With r2SCAN+rVV10, we obtain for polar o-HfO2(001) (space group Pca2_1) between TaN(001) electrodes in short circuit (8 cation monolayers, rocksalt TaN epitaxially strained to the ferroelectric, atomically sharp interfaces, monodomain, P referenced to the Fm-3m fluorite phase) (remark: not checked against measurements; the electrode is strained by up to 6.4%; an electrode reconstructed) an out-of-plane polarization at the film center normalized to the bulk value of 87 %.

Calculations on tetrakis(dimethylamido)molybdenum adsorbed on hydroxylated monoclinic ZrO2(-111) facet bearing 4.5 bridging OH groups per square nanometer (1.33 nm² slab cell, gas phase at 10 Pa) with transition-state theory on rev-vdW-DF2//r2SCAN+rVV10 (remark: not checked against measurements; includes a rearrangement of the surface) yield a log10 of the equilibrium fractional coverage of the molecular (non-dissociated) precursor state at 250 °C, ignoring its reactions of -10.5.

With PBE0-D3(BJ), we obtain for gaseous AlH2Br a molecular dipole of 1.18 D, a HOMO eigenvalue of -8.26 eV, a theoretical ε_LUMO − ε_HOMO of 6.51 eV, a ZPE of 36.9 kJ mol⁻¹, a standard molar entropy at 298 K of 265 J/(mol K) and a harmonic ν̃ of the most intense IR band of 767 1/cm.

With harmonic transition-state theory on rev-vdW-DF2, we obtain for the reaction IrCp(CO)2* + O* → Ir(cyclo[CCHCHCHCH])(CO)2* + OH* on Ir(211) (remark: this method missed its lab check on barriers; a pose with a barely broken bond is lower) a lg(k_f/s⁻¹) at 200 °C, site-normalised, unit coverages of -8.4, a lg(k_f/s⁻¹) at 300 °C, site-normalised, unit coverages of -4.7 and a lg(k_f/s⁻¹) at 400 °C, site-normalised, unit coverages of -2.0.

Calculations on the aqueous cleavage of the Si-F bond of Si(SiH3)3-F (a cluster model of silicon after a halogen's etch) by water (helped by HF) (3 further explicit waters, etchant at 1 mol/L, an alternative to the lowest path found, direct path with no adduct) with ωB97M-V/SMD//B3LYP-D4 (remark: this method missed its lab check) yield a free energy of activation ΔG_act (25 °C, max. rise from reactants or any prior minimum) of 75.7 kJ mol⁻¹.

Calculations on Au [No. 225] (under uniaxial tension along [110], all other stress components relaxed) with PBEsol (remark: so low a stress is rough, and there may be a later peak) yield a Cauchy stress at 7.5% tensile strain of 1.26 GPa and a Cauchy stress at 10% tensile strain of 1.01 GPa.

With r2SCAN+rVV10//rev-vdW-DF2, we obtain for the reaction SiH2OC(CH3)(CHC(CH3)(O))* → acac* + SiH2* on Ni/Si-terminated NiSi(010) (axes b < a < c) (acac: acetylacetonate) (remark: not checked against measurements) a reaction energy for separately adsorbed reactants and products of -0.63 eV.

Calculations on the gas-phase reaction Hf(NMe2)3(O2CH) → Hf(NMe2)3 + O2CH with r2SCAN-D4//PBE0-D3(BJ) (remark: not checked against measurements; the functionals disagree widely) yield a bond-breaking enthalpy at 298 K of 522.8 kJ mol⁻¹.

With r2SCAN+rVV10, we obtain for the reaction Si-H + HBr → Si-Br + H2 of one molecule with one Si-H bond in amorphous SiCN:H dielectric whose H atomic fraction is 39% (represented by Si36N22C28H54) (at one 1.47 Å bond picked as typical, with the attacked Si bonded to 1 H and 3 N, and the leaving H to 1 Si, in the product) (remark: the glass is a bond-switching model) a distance between the attacked Si and the Br of the molecule of 2.24 Å.

Calculations on a Zn atom (bonded to 4 O at 1.94 to 2.14 Å) in amorphous phase of In-Ga-Zn-O with 5:1:6 cation stoichiometry (quenched structure 3, no defects) with r2SCAN (remark: such values missed their lab check; a learned potential made the glass) yield a ⁶⁷Zn NMR quadrupolar coupling parameter C_Q of -24.8 MHz and a quadrupolar asymmetry parameter η_Q of 0.74.

Calculations on Co2Si-type Ni2Ge (r2SCAN-relaxed structure, b < a < c) with PBEsol yield an average carrier speed at the Fermi level of 4.10 ×10⁵ m/s.

With r2SCAN+rVV10, we obtain for an O atom (bonded to 2 Al and 2 Ru of the surface) of reacted NO (split into N (on Al and Ru) and O (on Al and Ru)) on clean (110)-oriented RuAl surface (1.00 nm⁻² coverage) (remark: other products may be lower) a minimum O–Al bond distance to the substrate of 1.81 Å, a longest O–Al(surf) bond length of 1.83 Å, a minimum O–Ru bond distance to the substrate of 2.26 Å, a longest O–Ru(surf) bond length of 2.47 Å and a vertical offset Δz from the highest non-H atom of the pre-adsorption surface of 1.1 Å.

Calculations on BuOH adsorbed on hydroxylated monoclinic HfO2(-111), with 2.3 terminal OH and 2.3 bridging OH per nm² (intact molecule, surface coverage 0.76 nm^-2) with HSE06-D3//r2SCAN+rVV10 (remark: not checked against measurements) yield an energy of adsorption, negative when adsorption is favorable of -1.58 eV.

Calculations on a free-standing 1.74 nm thick (110) film of Ag [Fm-3m] (12 atomic layers) with r2SCAN (remark: this method missed its lab check on elements' work functions) yield a work function of 4.15 eV.

Calculations on a vacancy of Si in HfSiO4 [I41/amd] (charge +1, spin 3/2, about Cs symmetry, nucleus: O with 1 Si at 1.63 Å and 2 Hf at 2.15 to 2.31 Å, 2.19 Å from the atom with the most spin) with DD-PBE0 on HSE06 geometries (remark: this charge is never the stable one; a lower, rearranged state exists; the state is in doubt; the ground state is unsure) yield an a_iso(¹⁷O) of -27.9 MHz, an anisotropic ¹⁷O hyperfine coupling constant b (A∥ = a + 2b) of -5.40 MHz and a Voronoi spin population of the atom of 0.096 electrons.

Calculations on TiCr2 [No. 227] (single-crystalline, specularity parameter p = 0, average over crystal orientations) with RPBE + a Boltzmann size-effect model (remark: not checked against measurements; its bulk resistivity comes from a calculation that missed its lab check) yield an electrical resistivity at T = 295 K for a square cross-section interconnect line with 5 nm width of 43.0 uOhm cm, an electrical resistivity at T = 295 K for a square cross-section interconnect line with 10 nm width of 29.4 uOhm cm, an electrical resistivity at T = 295 K for a square cross-section interconnect line with 20 nm width of 22.6 uOhm cm and an electrical resistivity at T = 295 K for a square cross-section interconnect line with 50 nm width of 18.5 uOhm cm.